First-principles data

Formula & System & Method & Remark & Formation energy with Fermi level at valence band top (charge -2) [eV] & Formation energy with Fermi level at valence band top (charge -3) [eV] & Formation energy with Fermi level at valence band top (charge -4) [eV] \\
\hline
sellaite (MgF2) & magnesium-site carbon (C(Mg)), dopant-favourable growth limit, (Δμ_C, Δμ_Mg) = (0, -6.51) eV with respect to the elements & r2SCAN with HSE06 band edges & an unsure finite-size correction; not checked against measurements & 19.42 & 29.05 & 39.10 \\